formula & space group & method & formation energy from the elements [eV atom⁻¹] \\
\hline
Au$_3$TaSeTe$_3$ & R3m, No. 160 & optB88-vdW & -0.14 \\
Pt$_2$AuAl & P4/mmm, No. 123 & optPBE-vdW & -0.54 \\